First-principles data

Calculations on the (100) surface of MgTe3Zn2 (Imm2, #44) (slab thickness = 10.9 Å) with DFT-LDA yield an IP of 5.55 eV. Calculations on a (11-20) film of Ga2AlAs3 (about 8 Å thick ({110} on the underlying cubic axes)) with DFT (PBEsol) yield an E_vac − E_CBM of 4.15 eV. Calculations on neutral Cu in an interstitial position (Cu_i) in MoS2Te2W (P-6m2, #187) (24-site supercell, all Δμ = 0 relative to the elemental phases) with PET-MAD-S 1.6 (machine-learned potential) (remark: doubtful: it includes the strain energy of another functional's geometry) yield a ΔEf of 1.59 eV. With DFT-LDA, we obtain for the neutral Ge self-interstitial (Ge_i) in GeSb2SeTe3 (R3m, #160) (periodic cell with 28 atoms) a calculated ε(lowest unoccupied) − ε(highest occupied) of 0.000 eV. With DFT (PBEsol), we obtain for the (100) surface of AlGa2P3 (I-4m2, #119) (slab thickness = 3.9 Å) an E_vac − E_CBM of 3.80 eV. With AM05, we obtain for Ge3Si5Ta2W2 (Pm, #6) a DOS within ~0.4 eV of EF of 0.258 states/eV per atom. Calculations on the (010) surface of O4SiTi (Cmmm, #65) (slab thickness = 15.7 Å) with PBEsol+U yield a surface energy of 1.22 J/m2. Calculations on STe2Zn3 (Cm, #8) with DFT (PBE) yield an a-axis length of 7.268 angstrom, a b lattice parameter of 12.60 angstrom, a lattice parameter c of 7.267 angstrom, a crystal density of 5.114 g/cm3, an average nearest-neighbor distance ⟨dNN⟩ of 2.487 angstrom and a conventional unit-cell parameter β of 109.3 deg.